Calculated properties

At the r2SCAN level, MnAl5 (space group I4/mcm) shows a nearest neighbours (Mn–Al) of 2.46 Å.
According to r2SCAN+U+rVV10, AgMn2Cl8 (space group P-1) has a nearest neighbours (Mn–Cl) of 2.19 Å and a nearest neighbours (Ag–Cl) of 2.46 Å.
According to r2SCAN+rVV10, Na2HgGeS4 (space group I-4) has a nearest neighbours (Ge–S) of 2.22 Å, a nearest neighbours (Hg–S) of 2.54 Å and a nearest neighbours (Na–S) of 2.68 Å.
At the r2SCAN+rVV10 level, YSc2In3Se6 (space group C2/m) shows a nearest neighbours (Sc–Se) of 2.72 Å, a nearest neighbours (Y–Se) of 2.83 Å and a nearest neighbours (In–Se) of 3.17 Å.
According to r2SCAN+U, Na9FeMo6O24 (space group R-3) has a nearest neighbours (Mo–O) of 1.74 Å, a nearest neighbours (Fe–O) of 2.00 Å and a nearest neighbours (Na–O) of 2.30 Å.
At the r2SCAN+rVV10 level, RbK2GeSe3 (space group C2/m) shows a nearest neighbours (Ge–Se) of 2.36 Å, a nearest neighbours (K–Se) of 3.30 Å and a nearest neighbours (Rb–Se) of 3.31 Å.
At the r2SCAN level, CoNi2Zn8 (space group Immm) shows a nearest neighbours (Ni–Zn) of 2.48 Å, a nearest neighbours (Zn–Zn) of 2.49 Å and a nearest neighbours (Co–Zn) of 2.51 Å.
According to r2SCAN+U, RbMnCr2O8 (space group P-1) has a nearest neighbours (Cr–O) of 1.60 Å, a nearest neighbours (Mn–O) of 1.90 Å and a nearest neighbours (Rb–O) of 2.91 Å.
At the r2SCAN level, Ba2PuTiO6 (space group Fm-3m) shows a nearest neighbours (Ti–O) of 1.98 Å, a nearest neighbours (Pu–O) of 2.20 Å and a nearest neighbours (Ba–O) of 2.96 Å.
According to r2SCAN, Nb6Mo (space group C2/m) has a nearest neighbours (Nb–Mo) of 2.78 Å and a nearest neighbours (Nb–Nb) of 2.81 Å.
At the r2SCAN+rVV10 level, La4PtAsTe2 (space group P2/m) shows a nearest neighbours (La–Pt) of 2.95 Å, a nearest neighbours (La–As) of 3.03 Å and a nearest neighbours (La–Te) of 3.25 Å.
At the r2SCAN level, CoIr5 (space group P-62m) shows a nearest neighbours (Co–Ir) of 2.67 Å and a nearest neighbours (Ir–Ir) of 2.67 Å.
According to r2SCAN, ZrRuIn5 (space group P4/mmm) has a nearest neighbours (Ru–In) of 2.71 Å, a nearest neighbours (In–In) of 2.99 Å and a nearest neighbours (Zr–In) of 3.15 Å.
At the r2SCAN+rVV10 level, InF4 (space group C2/m) shows a nearest neighbours (F–F) of 1.40 Å and a nearest neighbours (In–F) of 2.09 Å.
At the r2SCAN+rVV10 level, CsPb2NpCl8 (space group P-1) shows a nearest neighbours (Pb–Cl) of 2.70 Å, a nearest neighbours (Np–Cl) of 2.72 Å and a nearest neighbours (Cs–Cl) of 3.34 Å.
According to r2SCAN, Ca2Zn2Ge3 (space group Cmcm) has a nearest neighbours (Ge–Ge) of 2.48 Å, a nearest neighbours (Zn–Ge) of 2.52 Å and a nearest neighbours (Ca–Ge) of 3.08 Å.
At the r2SCAN+rVV10 level, C11H17NO (space group C2) shows a nearest neighbours (H–O) of 1.01 Å, a nearest neighbours (C–H) of 1.08 Å, a nearest neighbours (C–C) of 1.39 Å and a nearest neighbours (C–N) of 1.46 Å.
According to r2SCAN+U, CoFe3Sb2(PO4)6 (space group R3) has a nearest neighbours (P–O) of 1.51 Å, a nearest neighbours (Co–O) of 1.86 Å, a nearest neighbours (Fe–O) of 1.88 Å and a nearest neighbours (Sb–O) of 2.04 Å.
At the r2SCAN+U level, MgCoSiO4 (space group Pnma) shows a nearest neighbours (Si–O) of 1.61 Å, a nearest neighbours (Co–O) of 2.06 Å and a nearest neighbours (Mg–O) of 2.06 Å.
At the r2SCAN level, Sc5Ag4Zn (space group P4/mmm) shows a nearest neighbours (Sc–Zn) of 2.90 Å and a nearest neighbours (Sc–Ag) of 2.95 Å.
According to r2SCAN, Ti3V3Ir2 (space group R32) has a nearest neighbours (Ti–V) of 2.44 Å and a nearest neighbours (V–Ir) of 2.70 Å.
According to r2SCAN, La3EuZr4O14 (space group R-3m) has a nearest neighbours (Zr–O) of 2.10 Å, a nearest neighbours (Eu–O) of 2.26 Å and a nearest neighbours (La–O) of 2.36 Å.
According to r2SCAN+rVV10, RbAc2AlS5 (space group I4/mcm) has a nearest neighbours (Al–S) of 2.23 Å, a nearest neighbours (Ac–S) of 2.95 Å and a nearest neighbours (Rb–S) of 3.40 Å.
According to r2SCAN, MnPd14In (space group P4/mmm) has a nearest neighbours (Mn–Pd) of 2.76 Å, a nearest neighbours (Pd–Pd) of 2.76 Å and a nearest neighbours (Pd–In) of 2.78 Å.